{"compound": "monoclinic Ga₂O₃", "system": "As replacing O (AsO), Wyckoff letter i, multiplicity 4, bonded to 3 Ga, mean bond length 1.87 Å", "method": "DD-RSH-CAM", "remark": "the host's gap may be too wide; this method missed its lab check", "transition level above valence band (+1/-1) [eV]": 4.82, "transition level below conduction band (+1/-1) [eV]": 0.93}
{"compound": "ordered Hf₀.₅Zr₀.₅O₂", "space_group": "No. 7", "system": "Co replacing Hf (CoHf), total magnetic moment 3 μB for q = -2 and 2 μB for q = -3", "method": "DFT (r2SCAN)", "remark": "the host itself traps this carrier about as well; this method missed its lab check", "transition level above valence band (-2/-3) [eV]": 4.25, "transition level below conduction band (-2/-3) [eV]": 0.22}
{"compound": "cubic In₂O₃", "system": "S replacing O (SO), M_tot = 0 μ_B at q = +4, M_tot = 1 μ_B at q = +3, metastable state at q = +4", "method": "HISS", "remark": "the same atoms are lower as another defect; one charge is never the lowest (negative U); this method missed its lab check", "transition level above valence band (+4/+3) [eV]": 1.14, "transition level below conduction band (+4/+3) [eV]": 2.41}
{"compound": "Sn substituting for Mo in free-standing monolayer 2H-MoS₂", "method": "dielectric-dependent range-separated hybrid r²SCAN", "remark": "such values missed their lab check", "transition level above valence band (-1/-2) [eV]": 2.39, "transition level below conduction band (-1/-2) [eV]": 0.37, "transition level relative to the vacuum level (-1/-2) [eV]": -4.27}
{"compound": "tetragonal BaTiO₃", "space_group": "No. 99", "system": "interstitial F (Fᵢ)", "method": "DD-RSH-CAM", "remark": "the perfect host is probably unstable at 0 K; a lower state may be missing; the guest may have taken a host atom's site; this method missed its lab check", "transition level above valence band (+2/+1) [eV]": 1.29, "transition level below conduction band (+2/+1) [eV]": 3.06}
{"compound": "Si₂N₂O", "space_group": "No. 36", "system": "O–vacancy defect pair (ON–VN), charge-state-specific ground-state geometry", "method": "DFT (r2SCAN)", "remark": "not checked against measurements", "transition level above valence band (0/-1) [eV]": 4.50, "pressure coefficient of the transition level's height above the valence band (0/-1) [meV/GPa]": 43, "pressure coefficient of the transition level's depth below the conduction band (0/-1) [meV/GPa]": 23}
{"compound": "wurtzite GaN", "system": "Re replacing Ga (ReGa), total magnetic moment 2 μB for q = +2 and 1 μB for q = +1", "method": "HISS", "remark": "this method missed its lab check", "transition level above valence band (+2/+1) [eV]": 2.29, "transition level below conduction band (+2/+1) [eV]": 1.77}
{"compound": "monoclinic ZrO₂", "space_group": "No. 14", "system": "Fe replacing Zr (FeZr), charge-state-specific ground-state geometry", "method": "hybrid DFT (HSE06)", "remark": "the spin is unsure; not checked against measurements", "transition level above valence band (0/-1) [eV]": 0.80, "pressure coefficient of the transition level's height above the valence band (0/-1) [meV/GPa]": 4, "pressure coefficient of the transition level's depth below the conduction band (0/-1) [meV/GPa]": -7}
{"compound": "ferroelectric LiTaO₃", "space_group": "No. 161", "system": "interstitial As (Asᵢ)", "method": "hybrid DFT (HSE06)", "remark": "a lower state may be missing; the host's gap is unsure; the guest may have taken a host atom's site; this method missed its lab check", "transition level above valence band (+3/-1) [eV]": 4.29, "transition level below conduction band (+3/-1) [eV]": 1.20}
{"compound": "Mo on Se's site beside a vacancy of Se across the layer in free-standing monolayer 2H-MoSe2", "method": "r²SCAN+rVV10 + spin-orbit coupling", "remark": "such values missed their lab check", "transition level above valence band (+1/0) [eV]": 0.13, "transition level below conduction band (+1/0) [eV]": 1.33, "transition level relative to the vacuum level (+1/0) [eV]": -5.35, "transition level above valence band (0/-1) [eV]": 1.26, "transition level below conduction band (0/-1) [eV]": 0.20, "transition level relative to the vacuum level (0/-1) [eV]": -4.22}
{"compound": "O interstitial in amorphous In-Ga-O (In:Ga = 1:2)", "system": "site that forms a peroxide in charge state 0, with one O bonded to Ga at 1.97 and 1.99 Å and the other to Ga at 2.13 Å and In at 2.23 Å", "method": "hybrid DFT (HSE06)", "remark": "a learned potential made the glass; not checked against measurements, and a related check on crystals missed; one site in one model", "transition level above valence band (0/-2) [eV]": 1.96}
{"compound": "Ge on S's site in free-standing monolayer GeS (puckered)", "method": "hybrid DFT (HSE06)", "remark": "the defect holds the carrier little better than the perfect sheet does; an unsure charge correction; such values missed their lab check", "transition level above valence band (+2/+1) [eV]": -0.53, "transition level below conduction band (+2/+1) [eV]": 2.98, "transition level relative to the vacuum level (+2/+1) [eV]": -6.12, "transition level above valence band (-1/-2) [eV]": 2.60, "transition level below conduction band (-1/-2) [eV]": -0.15, "transition level relative to the vacuum level (-1/-2) [eV]": -2.99}
{"compound": "an adatom of K on free-standing monolayer 1T-ZrS2", "method": "r²SCAN+rVV10", "remark": "a shallow level, mostly set by the cell's size; depends on the cell's size; such values missed their lab check", "transition level above valence band (+1/0) [eV]": 1.34, "transition level below conduction band (+1/0) [eV]": 0.20, "transition level relative to the vacuum level (+1/0) [eV]": -5.46}
{"compound": "α-quartz SiO₂", "space_group": "No. 154", "system": "Br replacing O (BrO), total magnetic moment 1 μB for q = 0 and 0 μB for q = -1", "method": "HISS", "remark": "this method missed its lab check", "transition level above valence band (0/-1) [eV]": 6.60, "transition level below conduction band (0/-1) [eV]": 2.38}
{"compound": "vacancy of Zr in free-standing monolayer ZrNCl (β)", "method": "rev-vdW-DF2", "remark": "such values missed their lab check", "transition level above valence band (0/-1) [eV]": 1.25, "transition level below conduction band (0/-1) [eV]": 0.66, "transition level relative to the vacuum level (0/-1) [eV]": -5.63, "transition level above valence band (-1/-2) [eV]": 1.78, "transition level below conduction band (-1/-2) [eV]": 0.13, "transition level relative to the vacuum level (-1/-2) [eV]": -5.10}
{"compound": "diamond-cubic Ge", "space_group": "Fd-3m", "system": "vacancy of Ge next to interstitial H, net spin 0 μB at charge -1 and 1 μB at charge -2", "method": "hybrid DFT (HSE06)", "remark": "the spin is unsure", "transition level above valence band (-1/-2) [eV]": 0.40, "transition level below conduction band (-1/-2) [eV]": 0.39}